DFT results

r2SCAN shifted to the HSE06 gap gives InSbP4O14 (Pna21) a refractive index at long wavelengths of 1.64, an electronic permittivity of 2.67, a refractive index at 589 nm of 1.65, a birefringence at long wavelengths of 0.002, a birefringence at 589 nm of 0.003 and a Abbe number of 62.
r2SCAN shifted to the HSE06 gap gives HoErY2N4 (holmium erbium yttrium nitride) (P2/m) a refractive index at long wavelengths of 2.95, an electronic permittivity of 8.71, a refractive index at 589 nm of 3.00, a birefringence at long wavelengths of 0.000, a birefringence at 589 nm of 0.002 and an onset of direct absorption at 1 per μm of 1.39 eV.